Simulation summary

Compound, Space group, System, Functional, Remark, ²⁷Al isotropic hyperfine coupling constant [MHz], ²⁷Al anisotropic hyperfine constant b (A∥ = a + 2b) [MHz]
α-Al2O3, R-3c, "Y on Al's site next to a vacancy of Al, charge 0, spin 1/2, about C1 symmetry, nucleus: Al with 6 O at 1.82 to 2.00 Å, 1.87 Å from the atom with the most spin", DD-PBE0 on HSE06 geometries, "a lower, rearranged state exists; the isotropic part lacks core polarization", -24.4, 1.30
wurtzite aluminum nitride, #186, "C-Be pair (C_N–Be_Al), charge +1, spin 1/2, about Cs symmetry, nucleus: Al with 3 N at 1.86 to 1.88 Å and 1 C at 1.94 Å, 1.94 Å from the atom with the most spin", DD-PBE0 on HSE06 geometries, this charge is never the stable one; the isotropic part lacks core polarization, -20.9, -0.45